Simulation summary

| Crystal | Case | Functional | Remark | Thermodynamic energy threshold E_thr at 0 K [eV] |
|---|---|---|---|---|
| gas-phase ion-pair formation e⁻ + SnMe2(iPr) → SnMe2⁻ + iPr⁺ + e⁻ | - | PBE0-D3(BJ)//ωB97X-D3(BJ) | not checked against measurements | 7.91 |
| the gas-phase dissociative electron attachment e⁻ + SH(NEtMe) → SH + NEtMe⁻ | - | CCSD(T)//ωB97X-D3(BJ) | not checked against measurements | 1.88 |
| gas-phase dissociative ionization e⁻ + WO2(NMe2) → WO2 + NMe2⁺ + 2 e⁻ | - | ωB97M-V//ωB97X-D3(BJ) | not checked against measurements; spin-contaminated; a ground state's spin is unsure; the ion is taken intact, though it has a lower isomer | 13.13 |
| the gas-phase dissociative electron attachment e⁻ + TaCl3(OH) → TaCl2(OH) + Cl⁻ | - | r2SCAN-D4//ωB97X-D3(BJ) | not checked against measurements; a ground state's spin is unsure | 0.84 |
| gas-phase dissociative electron attachment e⁻ + GaEt3 → GaEt2⁻ + C2H5 | - | ωB97M-V//ωB97X-D3(BJ) | not checked against measurements | 1.94 |
| the gas-phase dissociative electron attachment e⁻ + ZrCp2 → ZrCp⁻ + Cp | - | B2GP-PLYP-D3(BJ)//ωB97X-D3(BJ) | not checked against measurements | 4.43 |
| the gas-phase dissociative ionization e⁻ + FeF(CO)2 → Fe(CO)2⁺ + F + 2 e⁻ | - | ωB97M-V//ωB97X-D3(BJ) | not checked against measurements; a ground state's spin is unsure | 11.38 |
| gas-phase dissociative ionization e⁻ + NEt2 → CH3CH2NCH2 + CH3⁺ + 2 e⁻ | parent molecule: diethylaminyl radical | B2GP-PLYP-D3(BJ)//ωB97X-D3(BJ) | not checked against measurements | 10.70 |